Mg2Cd2ZnSe5 (space group No. 44) was studied in DFT (PBEsol), where its polycrystalline transverse sound velocity equals 1.903 km/s and its Debye temperature from elastic constants equals 214.8 K.
PrIrPt (space group Imma) (-1% uniaxial strain along [100]) was studied in DFT-LDA, where its near-Fermi-level density of states (DOS, window half-width ≈ 0.2 eV) equals 3.284 states/eV per atom, its spin polarisation in the vicinity of the Fermi level equals 76.90 % and its maximum spin magnetic moment on a single atom equals 1.938 μB.
Within DFT-LDA, Zr2SbS (space group No. 160) (on the lattice of Ti2SbS) is found to have a near-Fermi-level density of states (DOS, window half-width ≈ 0.2 eV) of 0.486 states/eV per atom and an average Fermi velocity of 5.828 10⁵ m/s.
Ti3MoAl2 (space group No. 164) was studied in HSE06 hybrid DFT, where its C44 equals 77.48 GPa, its νH equals 0.268, its polycrystalline longitudinal sound velocity equals 7.169 km/s, its polycrystalline transverse sound velocity equals 4.035 km/s and its Debye temperature from elastic constants equals 532.9 K.
TiRu2PtAl2 (space group No. 65) was studied in PET-OMat-S (machine-learned potential), where its formation energy from the elements equals -0.86 eV per atom.
Sc3HF2Br3I3 (space group No. 8) was studied in SevenNet-l3i5+D3(BJ) (machine-learned potential), where its compression modulus equals 27 GPa.
Li2CdSiSe4 (space group I-4) was studied in PET-OMat-S+D3(BJ) (machine-learned potential) (remark: without LO-TO splitting), where its highest Γ-point phonon frequency equals 413 cm-1.
YNiAuZn (space group R3m) was studied in SevenNet-l3i5 (machine-learned potential) (remark: without LO-TO splitting), where its highest Γ-point phonon frequency equals 198 cm-1.
Within RPA@r2SCAN, V2CrMo2 (space group I4mm) is found to have a mixing enthalpy with respect to I4/mmm V2Cr3 and I4/mmm V2Mo3 of 18.61 meV per atom.
Within HSE06 hybrid DFT, Ba2YZrO6 (space group C2/m) (+2.4% biaxial strain in the (001) plane, other dimensions held) is found to have a near-Fermi-level density of states (DOS, window half-width ≈ 0.2 eV) of 0.642 states/eV per atom, a strain-induced change in total energy of 14.21 meV per atom and a half-trace of the in-plane stress tensor (compression negative) of 5.877 GPa.
InAlO3 (space group No. 161) was studied in DFT (PBEsol) (remark: without LO-TO splitting), where its highest Γ-point phonon frequency equals 676 cm-1.
Within r2SCAN meta-GGA, Ta3NiPt (space group No. 42) is found to have a near-Fermi-level density of states (DOS, window half-width ≈ 0.4 eV) of 0.738 states/eV per atom, an ω_max(Γ) of the simulation cell of 207.8 cm-1 and a mixing enthalpy with respect to I4/mmm Ta3Ni2 and I4/mmm Ta3Pt2 of -11.64 meV per atom.